| crystal | space group | theory | remark | result |
|---|---|---|---|---|
| cubic LaMg(111) on a hexagonal Hf(0001) substrate | - | r2SCAN+rVV10 | - | work of separation 2.35 J/m²; shortest distance across 3.11 Å; contact potential -2.20 eV |
| Eu3InO | Pm-3m | r²SCAN | - | energy of formation -1.52 eV per atom |
| P21/c Sr2B2O5(100) on I-42d CuInS2(101) | - | r2SCAN+rVV10 | - | work of separation 1.19 J/m²; shortest distance across 2.12 Å; interface dipole -2.54 eV |
| LaScO3–LaInxY1−xO3 (x = 0.25) heterointerface, (001) orientation, at the in-plane lattice constant of LaInO3 | - | a dielectric-dependent hybrid+SOC | this method failed a lab check: barrier for electrons | electron barrier from the first layer into the second 0.197 eV |